Compound  Space group  System  experiment  Functional  Remark  Work function [eV]
CaAu$_{2}$Cd (110)  Fm$\bar{3}$m, cubic  7.3 Å film  -  DFT-r2SCAN  -  3.6
TaW (110)  Cmme, orthorhombic  7.9 Å film  -  DFT-r2SCAN  -  4.0
HfTiN$_{2}$ (110)  P4/mmm, tetragonal  6.6 Å film  -  DFT-PBE  -  2.4
HfTiGeSi$_{3}$ (100)  C2, monoclinic  6.5 Å film  -  r2SCAN+D3(BJ)-ATM  -  4.1
Mo  Im-3m  (001) surface, 11.0 Å film  work function 4.5 eV (single crystal, (001) face, thermionic emission)  DFT (LDA)  -  4.2
B2CTe  P3m1  sheet, 2 layers  -  PBE+rVV10L  doubtful  3.1
Ni5Li4Ga  P4/m  (110) surface, 13.2 Å film  -  DFT-PBE  -  3.4
Pt$_{4}$Se$_{7}$Te  -  substitutional antimony on the selenium site (site 6 of 7) in a sheet, 14.3% Sb  -  DFT-PBE  doubtful  5.3
NiAs-type NiSb (11$\bar{2}$0)  -  3.9 Å film  -  DFT (LDA)  -  4.4
ThB6  Pm-3m  (311) surface, 6.2 Å film  ThB6 (Pm-3m): work function 2.92 eV (thermionic emission)  r2SCAN+D4  -  4.3
B2 HfRu (110)  -  11.3 Å film  -  DFT-PBEsol  -  4.4
ZrNiGe$_{2}$ (100)  Pmn2$_{1}$, orthorhombic  7.9 Å film  -  DFT (LDA)  -  4.3
AlCu  -  film with its surfaces parallel to the (10$\bar{1}$0) planes, about 7 Å thick ({211} on the underlying cubic axes), with Ag for the outermost Cu  -  DFT-r2SCAN  -  4.3
B20 RuGe  P213  (001) surface, 9.7 Å film  -  DFT-r2SCAN  -  4.6
Ti$_{2}$NbAl$_{3}$ (10$\bar{1}$0)  P$\bar{3}$m1, trigonal  15.6 Å film  -  DFT-PBE  -  4.0
PtAu (10$\bar{1}$0)  R$\bar{3}$m, rhombohedral  5.7 Å film  -  DFT-PBEsol  -  5.6
PtSeTe (11$\bar{2}$0)  P3m1, trigonal  9.8 Å film  -  DFT-PBE  -  4.7
Heusler VMn$_{2}$Al (110)  -  4.1 Å film  -  DFT-PBEsol  doubtful  4.6
hexagonal close-packed Al (10$\bar{1}$0)  -  12.3 Å film  Al (Fm-3m): work function 4.28 eV (clean metal electrode)  DFT-PBEsol  -  4.1
NbP$_{2}$ (100)  C2/m, monoclinic  15.4 Å film  -  DFT-r2SCAN  -  3.7
Ca2Bi  I4/mmm  (100) surface, 12.1 Å film  -  DFT-PBE  -  3.0
Sc2Ge2S5  -  As substituting for S (next to 6 Ge) in a sheet, 20% As  -  WC  -  6.6
B2 WMo  Pm-3m  (110) surface, 11.1 Å film  -  DFT-PBEsol  -  4.7
Pt$_{2}$Si (100)  I4/mmm, tetragonal  7.9 Å film  Pt2Si (I4/mmm): work function 5.6 eV  DFT-PBE  -  5.3
TiSnS2Se2  Cm  sheet, 2 layers  -  rev-vdW-DF2  doubtful  5.9
CaF2-type CoSi$_{2}$ (110)  -  11.4 Å film  CoSi2 (Fm-3m): work function 4.4 eV (approximate mid-value of reported values)  DFT-PBE  -  4.9
TaSiC$_{2}$ (11$\bar{2}$0)  R3m, rhombohedral  9.6 Å film  -  DFT-PBEsol  -  4.1
TiRuAgAl (110)  F$\bar{4}$3m, cubic  8.9 Å film  -  DFT-PBEsol  -  4.5
Fe4Se3S  -  sheet  -  DFT-PBEsol  doubtful  4.4
PtPdSi$_{2}$ (010)  P2$_{1}$/m, monoclinic  5.3 Å film  -  DFT-PBE  -  4.7
RuRhAl$_{2}$ (110)  P4/mmm, tetragonal  8.4 Å film  -  DFT (LDA)  -  5.0
ZrHfN2  P4/mmm  (110) surface, 9.0 Å film  -  DFT-PBE  -  2.1